Computed values

| Formula | Symmetry | Functional | Remark | Compression modulus [GPa] |
|---|---|---|---|---|
| orthorhombic AgAuCa | Imm2, orthorhombic | PET-OMAD-S (machine-learned potential) | - | 66 |
| MoNi | P21/m | r2SCAN | - | 258 |
| tetragonal Al<sub>5</sub>GaSn | P4/mmm, tetragonal | HSE06 | - | 66 |
| monoclinic Ga<sub>2</sub>Na<sub>2</sub>Se<sub>3</sub>Te | C2, monoclinic | HISS | - | 31 |
| Cs3RbSe2 | P-4m2 | LDA | - | 18 |
| tetragonal BiBrCa<sub>3</sub>Cl<sub>2</sub> | P4/mmm, tetragonal | GAM | - | 28 |
| Al2GaB6 | R-3m | PBEsol | - | 181 |
| CoCu4In | F-43m | r2SCAN | not the ground state; doubtful | 132 |
| rhombohedral Cr<sub>3</sub>MoNb<sub>2</sub> | R-3m, rhombohedral | HSE06 | - | 253 |
| tetragonal PdPt<sub>2</sub>Y | P4/mmm, tetragonal | PET-OMat-S (machine-learned potential) | - | 152 |
| Cs4Ba3SrAs2Sb2 | Fmm2 | PET-OMAD-S+D3(BJ) (machine-learned potential) | - | 16 |
| tetragonal Ir<sub>3</sub>Si | P4/mmm, tetragonal | HSE06 | - | 330 |
| monoclinic Ge<sub>2</sub>HfO<sub>8</sub>Pb | P2/m, monoclinic | PBEsol | - | 198 |
| orthorhombic B<sub>2</sub>Fe<sub>3</sub>Mn | Fmm2, orthorhombic | PBEsol | - | 233 |
| orthorhombic MoTa<sub>2</sub>W<sub>3</sub> | Cmmm, orthorhombic | MACE-MPA-0 (machine-learned potential) | - | 320 |
| tetragonal Fe<sub>2</sub>Ti<sub>3</sub>Zn | P4/mmm, tetragonal | SevenNet-l3i5 (machine-learned potential) | - | 145 |
| cubic MgNZr<sub>3</sub> | Pm-3m, cubic | MACE-MPA-0 (machine-learned potential) | - | 123 |
| cubic Os<sub>2</sub>PbTi | Fm-3m, cubic | HSE06 | - | 247 |
| monoclinic Pt<sub>2</sub>S<sub>4</sub>Se<sub>3</sub>Sn<sub>2</sub>Te | Cm, monoclinic | rVV10 | - | 40 |
| TiMoN2 | P312 | PBEsol | - | 335 |
| monoclinic O<sub>3</sub>Ra<sub>2</sub>Rb<sub>2</sub> | C2/m, monoclinic | PET-MAD-S 1.6 (machine-learned potential) | - | 30 |
| Sc2Ga | I4/mmm | PBEsol | - | 73 |
| NbVInC | P-3m1 | PBEsol | - | 160 |
| LaBr2Cl | Cmcm | r2SCAN | - | 19 |
| tetragonal AsSc<sub>2</sub>Se | P4/mmm, tetragonal | PET-OMAD-S (machine-learned potential) | - | 92 |
| monoclinic Co<sub>6</sub>Ni<sub>2</sub>PtTi<sub>3</sub> | C2/m, monoclinic | MACE-MPA-0 (machine-learned potential) | - | 213 |
| CsRbLi3I5 | Cm | PET-MAD-S 1.6 (machine-learned potential) | - | 12 |
| monoclinic AgBi<sub>2</sub>CuO<sub>4</sub> | C2/m, monoclinic | SevenNet-l3i5 (machine-learned potential) | - | 55 |
| rhombohedral Rh<sub>3</sub>Sr<sub>2</sub>Zn | R-3m, rhombohedral | PET-MAD-S 1.6 (machine-learned potential) | - | 97 |
| tetragonal Ba<sub>2</sub>Ca<sub>2</sub>OP<sub>2</sub> | I4/mmm, tetragonal | PBEsol | - | 53 |
| tetragonal MnNi<sub>2</sub>Pd | P4/mmm, tetragonal | PET-OMat-S (machine-learned potential) | - | 158 |
| hexagonal Au<sub>2</sub>Cu<sub>3</sub>In | P-62m, hexagonal | PET-MAD-S 1.6 (machine-learned potential) | - | 119 |